| Formula | Space group | System | Theory | Result | experimental value |
|---|---|---|---|---|---|
| C<sub>2</sub>H<sub>7</sub>N<sub>3</sub>S<sub>2</sub> | #2 | at 1 GPa | r²SCAN+D3(BJ) | electron band mass 1.53 m_0 | - |
| dicobalt boride | #140 | - | PBEsol+SOC | total magnetic moment per atom 0.64 μB per atom | saturation moment per atom 0.507 μB (printed per 3d atom) |